The gallium-lanthanum pair (Ga_Al–La_Al) in α-aluminum(III) oxide (R-3c) (in its lowest form at each charge) was studied in DD-r2SCAN (remark: the supercell may bias an open shell's anisotropy; not checked against measurements), where its slope of the formation energy with tensile biaxial strain in the (001) plane (charge +1, Fermi level at the valence band top) equals -621 meV/%, its slope of the formation energy with tensile strain under uniaxial stress along [100] (charge +1, Fermi level at the valence band top, minimum over orientations) equals -262 meV/% and its slope of the formation energy with tensile strain under uniaxial stress along [100] (charge +1, Fermi level at the valence band top, maximum over orientations) equals -186 meV/%.